When an N atom (in C2H6N; bonded to 2 C, and to 2 Ir of the surface) of the adsorbed product of the step Ti(NMe2)3* → Ti(NMe2)2* + NMe2* (earlier: Ti(NMe2)4 dissociates at its bond to NMe2) on bare Ir(111) (coverage 0.98 per nm²) is calculated with r²SCAN+rVV10 (remark: the product may have lower forms), the bond length N-C is 1.47 Å, the shortest bond length N-Ir (to the surface) is 2.11 Å, the longest bond length N-Ir (to the surface) is 2.19 Å and the height above the adsorbate-free surface's top heavy atom is 1.8 Å.